1. the transition state of the gas-phase reaction MoH2Cp2 + cyclo[NHSiH2NHSiH2] → MoH(cyclo[NSiH2NHSiH2])Cp2 + H2, singlet path; second reactant: a molecular model of a silazane ring of two Si; surface modeled: silicon nitride: ωB97X-D3(BJ) breaking molybdenum–hydrogen bond distance 1.84 Å, Mayer bond order (MBO) of the Mo–H bond being broken 0.54, breaking hydrogen–nitrogen bond distance 1.35 Å, Mayer bond order (MBO) of the H–N bond being broken 0.28, incipient Mo–N bond distance 2.18 Å, forming-bond Mo-N Mayer BO 0.48
2. transition state of the gas-phase protolysis MoH2Cp2 + (CH3)3CNH2 → MoH((CH3)3CNH)Cp2 + H2, singlet path: ωB97X-D3(BJ) breaking molybdenum–hydrogen bond distance 2.51 Å, Mayer bond order (MBO) of the Mo–H bond being broken 0.81, breaking hydrogen–nitrogen bond distance 1.05 Å, Mayer bond order (MBO) of the H–N bond being broken 0.85, incipient Mo–N bond distance 2.23 Å, forming-bond Mo-N Mayer BO 0.43